Simulation summary

compound & symmetry & system & theory & remark & result \\
\hline
Cu3Ti & Fm-3m & - & MS-PBEl & - & electronic DOS in a window of about ±0.2 eV centered on the Fermi energy 0.699 states/eV per atom; average vF 3.559 10⁵ m/s \\
Co3InN & Pm-3m & - & PET-OMat-S (machine-learned potential) & - & average volume per atom 11.4 Å^3/atom \\
Ga3CoY2 & Cm & cell parameters taken from Y2CoSn3 & PBEsol+DMFT & - & highest long-lived on-site d-electron moment in the paramagnetic (PM) phase 0.335 μB; largest instantaneous d-shell moment m_inst 1.500 μB; quasiparticle mass enhancement factor m*/mb 1.238 \\
Ir2CoTa & I-4m2 & - & r²SCAN & - & average volume per atom 14.0 Å^3/atom \\
LiCsH2 & R3m & - & r²SCAN & - & average volume per atom 19.1 Å^3/atom \\
Na2MgSiSe4 & I-42m & cell parameters taken from MgAg2SiSe4 & PET-OMAD-S (machine-learned potential) & - & lowest q = 0 optical phonon frequency ν_opt (minus sign if imaginary) 19.78 cm-1 \\
Ca3BAsO3 & P63/mmc & - & PBEsol & - & lowest q = 0 optical phonon frequency ν_opt (minus sign if imaginary) 79.55 cm-1; mean clamped-ion dielectric constant 5.303; directionally averaged long-wavelength refractive index 2.303; birefringence (ne − no) -0.141 \\
Al3NiCoRu & P4mm & -2% isotropic strain within the (001) plane & LDA & - & average volume per atom 11.6 Å^3/atom \\
BaCaCuAl & R3m & on the lattice of BaCaCuGa & SOGGA11 & - & electronic DOS in a window of about ±0.2 eV centered on the Fermi energy 0.919 states/eV per atom; average vF 2.680 10⁵ m/s \\
B33 AlZr & - & - & HSE06 & - & electronic DOS in a window of about ±0.2 eV centered on the Fermi energy 0.490 states/eV per atom \\
PtPd3Sr4As4 & C2 & - & r²SCAN & - & average volume per atom 23.3 Å^3/atom \\
HfNbNi & Ima2 & - & r²SCAN & - & volumetric mass density 11.06 g/cm³; mean NN distance 2.610 angstrom; unit-cell parameter a 4.992 angstrom; b 6.286 angstrom; lattice constant c 6.316 angstrom; mean distance d_avg of the 15 nearest atoms from the Hf site 3.049 angstrom \\
SnTiS4 & I-4 & - & PBEsol & - & bulk modulus 14 GPa \\
SnMgBr6 & R-3 & - & LDA & - & average volume per atom 26.6 Å^3/atom \\
WTiS2Te2 & P-6m2 & - & optPBE-vdW & without LO-TO splitting & highest phonon wavenumber at q = 0 (without LO–TO splitting) 352 cm-1 \\
In4GaP4Bi & Imm2 & - & PET-OMat-S (machine-learned potential) & without LO-TO splitting & highest phonon wavenumber at q = 0 (without LO–TO splitting) 313 cm-1 \\
RaMgPH & P3m1 & -1% biaxial strain in the (0001) plane & rVV10+SOC & - & lowest q = 0 optical phonon frequency ν_opt (minus sign if imaginary) 117.5 cm-1 \\
Al2Zn6Mg3Li & R3m & - & r2SCAN+D3(BJ) & - & formation energy -0.13 eV/atom \\
RbZnAs & P-6m2 & - & LDA & - & formation energy -0.45 eV/atom \\
Al2Pt3Mo & P4/mmm & - & AM05 & - & electronic DOS in a window of about ±0.2 eV centered on the Fermi energy 0.519 states/eV per atom \\
In2BP3 & Imm2 & - & r²SCAN & - & hole conductivity effective mass (directional harmonic mean) 0.191 m_e \\
Ni4PdCo & P3m1 & +1.2% axial strain in the [11-20] direction & r2SCAN+rVV10 & - & electronic DOS in a window of about ±0.2 eV centered on the Fermi energy 1.144 states/eV per atom; spin polarization near EF -72.99 %; largest atomic spin magnetic moment 2.025 μB \\
Zn2Au3Ta & P4/mmm & cell parameters taken from TaCu3Zn2 & HSE06 & - & computed bandgap energy 0.00 eV \\
CuAg3S2 & R-3m & - & LDA & without LO-TO splitting & highest phonon wavenumber at q = 0 (without LO–TO splitting) 458 cm-1 \\
WO2 & C2/c & - & optPBE-vdW & - & electronic DOS in a window of about ±0.2 eV centered on the Fermi energy 0.364 states/eV per atom \\
CuPtAl2 & Pmmm & - & LDA & - & electronic DOS in a window of about ±0.2 eV centered on the Fermi energy 0.282 states/eV per atom; average vF 8.045 10⁵ m/s \\
PdRbCsS2 & Imm2 & - & MACE-MPA-0 (machine-learned potential) & - & average volume per atom 28.7 Å^3/atom \\
Sn2Li2BrCl5 & P1 & - & PBEsol & - & lowest q = 0 optical phonon frequency ν_opt (minus sign if imaginary) 49.54 cm-1; mean clamped-ion dielectric constant 4.228; directionally averaged long-wavelength refractive index 2.056 \\
AuRb3C4N4 & R3c & - & r2SCAN0 & - & computed bandgap energy 6.56 eV \\
MoTa4VC6 & P-3m1 & - & MS-PBEl & - & average volume per atom 10.6 Å^3/atom \\
Tl2K3RbI6 & C2 & - & r²SCAN & doubtful & me* 0.50 m_e \\
Zn4In3HgAl4 & I4mm & - & PET-OMAD-S (machine-learned potential) & - & G_VRH 20.05 GPa; E_VRH 54.03 GPa; max. Γ phonon freq. (computed cell) 303.2 cm-1; ΔE_mix vs. P4/nmm ZnInAl and P4/nmm ZnHgAl 2.783 meV per atom; isotropic Poisson ratio (VRH) 0.347; longitudinal acoustic velocity (polycrystalline average) 3.569 km s⁻¹ \\